one Nb atom on substrate-free monolayer 1H-MoTe$_{2}$ with an isolated O_Te point defect in the top Te sublayer
functional: rev-vdW-DF2 on r²SCAN+rVV10 geometries
remark: not checked against measurements; the top is a crossing of two electronic states; a trap on the path costs more to leave; from below, a trap on the path costs more to leave; assumes that the spin changes freely
crossing barrier from the upper face to the lower face, with the landed adatom as initial state: 1.99 eV
permeation barrier through the sheet from the lower side, relative to the adsorption site where the atom lands: 0.35 eV

sixfold-coordinated site on GaF$_{3}$(01$\bar{1}$2), reaction Ga(C2H5)* + 2 F* → Ga vacancy + GaF2(C2H5)(g) at a top Ga atom (originally bonded to 6 F), simulation cell with a 2.01 nm² cross-section parallel to the surface
functional: r²SCAN+rVV10
remark: not checked against measurements; a state may be metastable
etch product desorption energy: 4.48 eV